Calculated properties

Calculations on MnIr2Ni6 [P-1] with PET-OMat-S (machine-learned potential) (remark: not the ground state; without LO-TO splitting) yield a top zone-centre optical mode of 257 1/cm.

With DFT (PBEsol), we obtain for Na3Sr3Sb2Bi [P-62m, hexagonal] (remark: without LO-TO splitting) a top zone-centre optical mode of 197 1/cm.

With DFT (PBEsol), we obtain for VAu8 [I4/mmm, tetragonal] (remark: not the ground state; without LO-TO splitting) a top zone-centre optical mode of 186 1/cm.

Calculations on V7Cr [I4/mmm, tetragonal] with DFT (PBEsol) (remark: without LO-TO splitting) yield a top zone-centre optical mode of 286 1/cm.

Calculations on Rb2CdSnCl6 [R-3] with SevenNet-l3i5 (machine-learned potential) (remark: without LO-TO splitting) yield a top zone-centre optical mode of 252 1/cm.

With DFT (PBEsol), we obtain for ordered Sn0.5Ge0.5Se0.5Te0.5 [Cc, monoclinic] (remark: without LO-TO splitting) a top zone-centre optical mode of 156 1/cm.

Calculations on Sb4SeTe5 [P2/m] with MACE-MPA-0+D3(BJ) (machine-learned potential) (remark: without LO-TO splitting) yield a top zone-centre optical mode of 177 1/cm.

With DFT (PBEsol), we obtain for ordered Mg0.2Cd0.6Hg0.2Te [Cm, monoclinic] (remark: without LO-TO splitting) a top zone-centre optical mode of 250 1/cm.